Calculations on MgPt2Ga (I4/mmm, tetragonal) with HSE06 yield a Debye temperature from elastic wave velocities of 304.1 K. With PBEsol, we obtain for Au2AgSi (R-3m) a Debye temperature from elastic wave velocities of 173.3 K. Calculations on KYPo2 (P63/mmc, hexagonal) with PBEsol yield a Debye temperature from elastic wave velocities of 157.6 K. Calculations on Hf2Nb2C3N (Pmmm, orthorhombic) with r2SCAN yield a Debye temperature from elastic wave velocities of 626.5 K. With PBEsol, we obtain for Pt10SnGe (P-1, triclinic) a Debye temperature from elastic wave velocities of 189.5 K. Calculations on Ag2Al2SeS3 (C2, monoclinic) with SevenNet-0+D3(BJ) (machine-learned potential) yield a Debye temperature from elastic wave velocities of 229.1 K. Calculations on CuPt2Zn (I-4m2, tetragonal) with PBEsol yield a Debye temperature from elastic wave velocities of 235.6 K. With LDA, we obtain for Ba4SSe3 (P4/mmm, tetragonal) a Debye temperature from elastic wave velocities of 229.8 K.